formula & symmetry & system & functional & remark & result \\
\hline
Pd$_2$MoGe$_3$ & No. 26 & (010) face, 9.3-Å-thick slab & HSE06 & doubtful: it includes the strain energy of another functional's geometry & surface energy 2.4 J/m² \\
ordered Si$_{0.75}$Ge$_{0.25}$ & No. 42 & - & r2SCAN & - & volume 22 Å³ per atom \\